DFT results

Formula & Symmetry & Case & Method & Remark & Result \\
\hline
Ti3Ru5 & P-6m2 & constrained to the Mo3Ru5 lattice & r²SCAN & - & average nearest-neighbour interatomic distance 2.660 Å; mean distance d_avg of the 12 nearest atoms from the Ti site 2.734 Å \\
RbSbTe2 & R3m & - & r²SCAN & - & orientationally averaged effective hole mass (harmonic average) 1.019 m0 \\
CdAlGaSe3Te & P1 & +3% biaxial strain parallel to (100) & PET-MAD-S 1.6+D3(BJ) (machine-learned potential) & - & average volume per atom 28.1 A^3/atom \\
V2Tl & I4/mmm & constrained to the Nb2Tl lattice & LDA & - & mean density of states in a window of roughly ±0.2 eV centred on E_F 1.036 states/eV per atom; average v_F 2.622 10⁵ m/s \\
Hg2Zn3S5 & R3m & - & HSE & - & calculated minimum direct band gap 1.563 eV \\
BaCa5HfO8 & Immm & - & r²SCAN & - & electron effective mass m* 0.69 m0 \\
Mg6ZnGa & Pm-3 & - & r²SCAN+D3(BJ) & - & mean density of states in a window of roughly ±0.2 eV centred on E_F 0.294 states/eV per atom \\
K2CdBr2Cl2 & C2/m & -2.25% biaxial strain parallel to (001) & r²SCAN & - & energy relative to the unstrained structure 2.486 meV/atom; mean in-plane stress (negative in compression) -0.588 GPa \\
AuRhO2 & R-3m & - & HSE & - & calculated minimum direct band gap 2.750 eV \\
NbSiP & P4/nmm & shear strain of +4.5% between the [001] and [110] directions & vdW-DF-C09 & - & lowest q = 0 optical phonon frequency ν_opt (minus sign if imaginary) 131.4 cm^-1 \\
FeB & Cmcm & - & MACE-MPA-0 (machine-learned potential) & - & lowest q = 0 optical phonon frequency ν_opt (minus sign if imaginary) 221.8 cm^-1 \\
CrNi5 & F-43m & - & SevenNet-0 (machine-learned potential) & not the ground state & polycrystalline longitudinal sound velocity 5.459 km s⁻¹; aggregate shear-wave velocity V_S 2.679 km s⁻¹; θ_D from elastic constants 396.1 K \\
Be4GeSn & R-3m & - & PET-OMAD-S (machine-learned potential) & without LO-TO splitting & highest optical phonon frequency at Γ 491 cm^-1 \\
Ta2VSi2C5 & P3m1 & - & PET-MAD-S 1.6 (machine-learned potential) & - & c44 79.42 GPa; Poisson's ratio (Hill) 0.289; polycrystalline longitudinal sound velocity 7.002 km s⁻¹; aggregate shear-wave velocity V_S 3.811 km s⁻¹; θ_D from elastic constants 552.4 K \\
GaAlS2Se & Cm & +1% biaxial strain parallel to (100) & GGA-PBEsol & - & energy relative to the unstrained structure 1.047 meV/atom; mean in-plane stress (negative in compression) 0.840 GPa \\
NbAg2Cu & P4/mmm & - & r²SCAN & - & calculated VBM–CBM gap 0.00 eV \\
MgZr3 & I4/mmm & +1.5% biaxial strain parallel to (001) & EAM (force field) & - & average volume per atom 22.6 A^3/atom \\
Hf2ZrIn & P4/mmm & - & HISS & - & average volume per atom 22.6 A^3/atom \\
NbPdSi & P-62m & - & GGA-PBEsol & - & formation energy per atom -0.71 eV per atom \\
WRh2 & Immm & - & PET-OMat-S (machine-learned potential) & - & formation energy per atom -0.19 eV per atom \\
GaAl5N6 & P3m1 & -3% [0001] uniaxial strain & GGA-PBEsol & - & average volume per atom 10.4 A^3/atom \\
Ge3N2O3 & Cmcm & constrained to the Ti3N2O3 lattice & r²SCAN & without LO-TO splitting & highest optical phonon frequency at Γ 760 cm^-1 \\
Ag2InGaS4 & I-4 & - & GGA-PBEsol & - & lowest q = 0 optical phonon frequency ν_opt (minus sign if imaginary) 33.64 cm^-1; direction-averaged lattice contribution to the thermal conductivity at 300 K 1.413 W/mK; basal-plane (⊥ c) lattice thermal conductivity at T = 300 K 1.470 W/mK; c-axis component of the lattice thermal conductivity tensor at 300 K 1.300 W/mK; isotropic average of the lattice thermal conductivity tensor at 300 K in the absence of isotopic disorder 1.418 W/mK \\
Ca3AlO & Pm-3m & - & LDA & - & bulk modulus B_0 57 GPa \\